hydroxylated tetragonal SrTiO3(001), SrO-ended, with 3.3 OH that bridge two Sr and 3.3 lattice OH per nm², band of the bend of OH bonded to two Sr (mixed with the skeletal bend at OH bonded to two Sr and Ti; 5 modes per cell), 1.2 nm² supercell; rev-vdW-DF2 (remark: not checked against measurements; the real surface's full reconstruction is left out); surface-normal component of the infrared intensity per cell 0.0 km/mol
the aqueous cleavage of the Ge-Si bond of Ge(SiH3)(OH)2-SiH3 (a cluster model of SiGe) by water (helped by ethylenediamine), 3 further explicit waters, etchant at 1 mol/L, associative path; PBE0-D3(BJ)/SMD//B3LYP-D4 (remark: this method missed its lab check); G_rel of the reactant complex (RC) at 25 °C, with the infinitely separated reactants set to zero 6.2 kJ mol⁻¹; G_rel of the 1st intermediate (adduct, T = 25 °C, referenced to separated reactants) 39.6 kJ mol⁻¹; ΔG of TS2 vs. separated reactants (Ge–Si cleavage, 25 °C) 89.7 kJ mol⁻¹; Gibbs free energy of the second intermediate (bond cleaved, new group on the central atom) relative to the separated reactants at 25 °C 82.4 kJ mol⁻¹; ΔG(separated reactants → H-transfer TS3) at 25 °C 83.7 kJ mol⁻¹; Gibbs free energy of the product complex relative to the separated reactants at 25 °C -1.4 kJ mol⁻¹
polar orthorhombic (Pca21) Hf0.5Zr0.5O2 with Ce on 3.12% of the cation sites, stress-free, one quasi-random Zr16Hf15CeO64 cell, single domain, axis 1 the long one and 3 along the polarization as counted from fluorite; hybrid DFT (HSE06) (remark: not checked against measurements); 33 component of the piezoelectric stress tensor e -1.39 C m⁻²; 31 component of the piezoelectric stress tensor e -1.93 C m⁻²; 32 component of the piezoelectric stress tensor e -1.61 C m⁻²; 15 component of the piezoelectric stress tensor e -0.30 C m⁻²; 24 component of the piezoelectric stress tensor e 0.59 C m⁻²
La-doped polar orthorhombic ZrO2 (Pca2₁) with La on 6.25% of cation sites and charge-compensating vacancies on 1.56% of O sites, (111)-oriented film at -1% biaxial strain, single Zr30La2O63 special quasirandom structure; DFT (r2SCAN) (remark: not checked against measurements); mean static relative permittivity at constant strain 26.5; εzz^S (static, z along the film normal) 27.8; orientationally averaged ε∞ 4.99; clamped static relative permittivity along a (long axis) 23.1; ε22(0), electronic plus ionic, at fixed strain 27.4; static dielectric constant along the polar c axis at fixed strain 29.0
unsaturated bond on a Si atom bonded to three O atoms, close to the interface of SiO2 on Si0.75Ge0.25(110) strained to match Si, 4.3 Å into the amorphous SiO2 from interface 2, total charge 0, reaction: Si• + H2 → Si-H + H; DFT (r2SCAN) (remark: one path at one site in one model; the reactants have a lower arrangement; the same calculation in HSE06 missed its lab check); energy barrier from the initial state to the transition state 0.22 eV
the aqueous conversion of [Hg(C2O4)(H2O)3] (distorted square pyramidal, singlet, ligand bound by 2 carboxyl O) to [Hg(C2HO4)(OH)(H2O)] (T-shaped, singlet, ligand bound by 1 carboxyl O, protonated at carboxyl O), balanced by liquid water; ligand, in any protonation state: oxalate; PBE0-D3(BJ)/SMD//B3LYP-D4 with no outer waters (remark: not checked against measurements); standard ΔG at 25 °C -11.9 kJ mol⁻¹
H at the coincidence interface of Ru(0001) with β-Si3N4(0001), one solute atom per 1.58 nm², matched at 25:3 surface cells, rotated by 30°, Si3N4 strained by 2.6% and 2.6%; RPBE (remark: the same calculation in r2SCAN missed its lab check; an idealized interface, with no sites tried inside the Si3N4; includes a transfer of charge that parted faces wouldn't have); Rice-Wang strengthening energy per solute atom (positive = strengthening, negative = embrittling), solute remaining on the Si3N4 surface -0.63 eV
pristine RuAl(110), surface Ru atom (bonded to 6 Al and 4 Ru, and to P of the adsorbate; level with the adsorbate-free surface's top heavy atom; one of 2 alike) beside reacted PCl3 (split into P (on Al and Ru) and 3 × Cl (on Al and Ru)), at a coverage of 1.00/nm²; PBEsol ΔSCF on r2SCAN+rVV10 geometries (remark: its lab check passed, but had no case like this; its calibration, in a metal, may not carry over; other products may be lower); Ru 3d5/2 core-level binding energy (CLBE, Fermi-level reference, aligned to one measured peak) 279.01 eV
fcc rhodium monohydride; rev-vdW-DF2; volume per atom 8.1 Å³ per atom
a-InGaZnO (In:Ga:Zn = 3:1:1), non-defective; LAK ΔSCF on r2SCAN geometries (remark: such values missed their lab check; a learned potential made the glass); change in the mean binding-energy difference O 1s less Ga 2p (relative to crystalline β-Ga2O3, mean over 4 quenched samples) -0.41 eV; change in the mean binding-energy difference O 1s less Ga 2p (relative to crystalline β-Ga2O3, lowest of 4 quenched samples) -0.43 eV; change in the mean binding-energy difference O 1s less Ga 2p (relative to crystalline β-Ga2O3, highest of 4 quenched samples) -0.36 eV; 1σ dispersion over 4 quenched configurations of the change in the site-averaged BE difference, O 1s minus Ga 2p 0.03 eV; change in the mean binding-energy difference O 1s less In 3d (relative to crystalline In2O3, mean over 4 quenched samples) -0.01 eV; change in the mean binding-energy difference O 1s less In 3d (relative to crystalline In2O3, lowest of 4 quenched samples) -0.07 eV
dissociative attachment process e + TeHBr → H⁻ + TeBr in the gas phase; ωB97M-V//ωB97X-D3(BJ) (remark: not checked against measurements); thermochemical threshold at 0 K 1.76 eV
amorphous Si3N4 with 4.3 NH2 and 4.3 NH per nm², tricarbonyl(2,3-dimethylbutadiene)ruthenium adsorbed on a full inhibitor layer of acetylacetone (enol) (bound by Hacac + NH2* → C5H7O2* + NH3; 3.4 per nm²), less one molecule per cell,, 1.16 nm² cell, gas at 10 Pa; transition-state theory on rev-vdW-DF2//r2SCAN+rVV10 (remark: not checked against measurements; one patch of a glass that a learned potential made; the slab has a lower form; with estimated vibrations); log10 θ_mol,eq (fractional, non-reactive) at 250 °C -8.5
Cu(s) (Fm-3m), etch reaction Cu(s) + 2 HCl(g) + 2 NH3(g) → CuCl2(NH3)2(g) + H2(g); rev-vdW-DF2//r2SCAN+rVV10 (remark: only r2SCAN+rVV10 has a lab check's verdict); overall reaction energy per atom removed -0.63 eV
gold (Au) (Fm-3m, No. 225), impurity-diffusion jump of one zirconium atom into a neighboring gold vacancy, hop length 2.92 Å, hop vector (0, 0.5, 0.5) in units of the lattice vectors a, b, c; RPBE (remark: not checked against measurements; may depend on the cell's size); migration barrier 0.96 eV
reaction NiO(EtCp)* → Ni(EtCp)* + O* on Ni(111); r2SCAN+rVV10//rev-vdW-DF2 (remark: this method puts whole depositions too far uphill); ΔEr (each adsorbed species calculated separately) 0.05 eV
oxygen vacancy with added fluorine near the interface between HfO2 and (001) silicon, 0.3 Å into the amorphous HfO2 from interface 1, the upper (001) face of Si against HfO2; TASK (remark: one site in one model; shallow levels aren't counted); stable charge state throughout the Si band gap 1 e
the gas-phase ion-pair formation e⁻ + BCl2(SMe) → BCl2⁺ + SMe⁻ + e⁻; r2SCAN-D4//ωB97X-D3(BJ) (remark: not checked against measurements); thermochemical threshold at 0 K 10.00 eV
bare Si0.5Ge0.5(100), with buckled dimers (p(2×2)), O atom (bonded to H and C) of intact adsorbed acetic acid, coverage 0.82 per nm²; r2SCAN ΔSCF on r2SCAN+rVV10 geometries (remark: not checked against measurements; one random arrangement of the alloy); initial-state part of the O 1s shift (relative to O bonded to H and C in gaseous AcOH) 1.88 eV
α-aluminum(III) oxide (R-3c, No. 167), tungsten at the aluminum position, neutral defect with 3 unpaired electrons, concentration 1 × 10²⁰ cm⁻³, directionally averaged; HSE06 (partly with r2SCAN force constants) + T-matrix and Boltzmann transport (remark: the same calculation in r2SCAN missed its lab check; leaves out scattering by the defect's spin or reorientation; may not be converged in the phonon mesh); phonon thermal conductivity at 300 K with the defect's mass mismatch but unchanged force constants 26.6 W/(m K); lattice thermal conductivity κL at 300 K including only the force-constant perturbation of the defect 33.5 W/(m K)
InP(100)-(2×2), ending in P dimers with one H each, band of the bend of PH bonded to two In and P (the lower in wavenumber of 2 such; 4 modes per cell), 1.4 nm² supercell; DFT (PBEsol); harmonic band position averaged over modes with intensities as weights 538 cm^-1
gas-phase dissociative electron attachment e⁻ + Al(SiMe3)Cl2 → AlCl2 + SiMe3⁻; CCSD(T)//ωB97X-D3(BJ) (remark: not checked against measurements); thermochemical threshold at 0 K 2.22 eV
α-platinic iodide; rev-vdW-DF2; minimum I-I distance 3.294 Å; minimum I-Pt distance 2.677 Å
F-terminated amorphous SiO2 (4.1 F nm⁻²), aniline adsorbed, 1.45 nm² surface unit cell; transition-state theory on rev-vdW-DF2//r2SCAN+rVV10 (remark: not checked against measurements; one patch of a glass that a learned potential made; the slab has a lower form); Arrhenius E_des for intact molecular desorption at 250 °C 0.48 eV; log10 of the rate constant for non-dissociative desorption in s⁻¹ at 150 °C 11.3; log10 of the rate constant for non-dissociative desorption in s⁻¹ at 250 °C 12.4
gas-phase protonolysis TS for Al(CH3)3 + N2H4 → Al(NH2NH)(CH3)2 + CH4, reaction path with 2S+1 = 1; ωB97X-D3(BJ); imaginary-mode wavenumber (magnitude) 1479 cm^-1; Al···H separation in the additional bonding contact between the reactants 1.79 Å; Mayer bond index of the additional Al–H bond joining the two reactants 0.17; Hirshfeld charge of the first reactant fragment -0.02 e
a-InZnO (In:Zn = 1:3), O atom (bonded to 4 Zn; 3.37 Å from the defect) at an O vacancy (charge +2; the missing O was bonded to 1 In and 3 Zn; nearest metals In at 2.1 Å, Zn at 2.3 Å, Zn at 2.7 Å, Zn at 3.1 Å and Zn at 3.2 Å); LAK on r2SCAN geometries (remark: such values missed their lab check; a learned potential made the glass); ¹⁷O C_Q 1.82 MHz
substitutional H on an O site in amorphous indium gallium oxide (In/Ga = 1/2), 3-Ga environment, 5-site mean; hybrid DFT (HSE06) (remark: a learned potential made the glass; not checked against measurements; leaves out levels buried in the valence band; some of its traps are shallow in r2SCAN, and may ionise in a larger cell); EKS − E_CBM for the filled defect level, q = -1 -1.21 eV
B substituting for Si at the coincidence interface of tetragonal MoSi2(110) with Si-terminated 3C-SiC(111), substituting for Si 1.1 Å from the interface plane, one solute atom per 0.71 nm², matched at 4:9 surface cells, rotated by 0.1°, SiC strained by -2% and -2.3%; DFT (r2SCAN) (remark: not checked against measurements; an idealized interface, with no sites tried inside the SiC); bulk-to-segregation-site energy difference for the solute, substitutional in bulk MoSi2 as reference (negative = exothermic segregation) 0.09 eV
monoclinic zirconium(IV) oxide (P2_1/c, No. 14), oxygen monovacancy next to germanium at the zirconium position, charge state +2, at the O site coordinated by 3 Zr at 2.05–2.16 Å; DFT (r2SCAN) (remark: such values missed their lab check, which had only other elements); initial-state Zr 3d core-level binding energy shift relative to the pristine crystal for an atom 2.7 Å from the defect center 0.59 eV; initial-state Zr 3d core-level binding energy shift relative to the pristine crystal for an atom 2.8 Å from the defect center 0.51 eV; initial-state Zr 3d core-level binding-energy shift relative to the perfect crystal (single atom 4.0 Å from the defect center, lower value of the 2 inequivalent sites at that distance) 0.21 eV; initial-state ΔEB(Zr 3d) w.r.t. perfect crystal (one atom at r = 4.0 Å from defect center, higher-valued of 2 site types at this r) 0.64 eV
an O vacancy with added 2 F near the interface of amorphous SiO2 on amorphous InGaZnO4 (model 2), 5.7 Å into the amorphous SiO2 from interface 2; hybrid DFT (HSE06) (remark: one site in one model; not checked against measurements); ΔE_pass relative to F2 molecules, EF at mid-gap of a-InGaZnO4 (negative = exothermic) -7.60 eV; energy change on passivating with 2 HF and liberating H2 (negative if exothermic), EF at mid-gap of amorphous InGaZnO4 -1.79 eV
splitting of the germanium–hydrogen bond of Ge(SiH3)2(OH)–H (a cluster mimicking SiGe) by the OH⁻ anion in water, 3 further explicit waters, etchant at 1 mol/L, a second alternative to the lowest path found, direct path with no adduct; PBE0-D3(BJ)/SMD//B3LYP-D4 (remark: this method missed its lab check; ωB97M-V's barriers for Ge and SiGe are far above those from measured etch rates); overall free-energy barrier ΔG‡ (25 °C, largest climb from the reactants or any earlier minimum) 105.0 kJ mol⁻¹
gaseous SiF3(dmae), name: (2-dimethylaminoethoxy)trifluorosilane; ωB97M-V without VV10//ωB97X-D3(BJ) (remark: not checked against measurements); isotropic static electronic polarizability 12.1 Å³
amorphous Al2O3 between W(110) electrodes with 6.2 more O per nm², W atom (bonded to 2 O at 2.03 to 2.17 Å and 8 W at 2.62 to 3.20 Å; 4.6 Å from the defect's centre; in the electrode's outer plane) at Cl on O's site (1.8 Å into the amorphous Al2O3 from the electrode's outer plane) in a stack; PBEsol ΔSCF on r2SCAN geometries (remark: atoms' shifts narrowly missed their lab check; one small model of the interface; the stack has a lower, rebuilt form; includes a wider rearrangement of the stack; atoms move off their sites); ΔBE (W 4f, same atom, with defect minus without) -0.53 eV; initial-state term of ΔEB(W 4f) relative to the same atom in the defect-free model -0.55 eV; contribution of final-state screening to the tungsten 4f XPS shift compared with the same atom without the defect 0.02 eV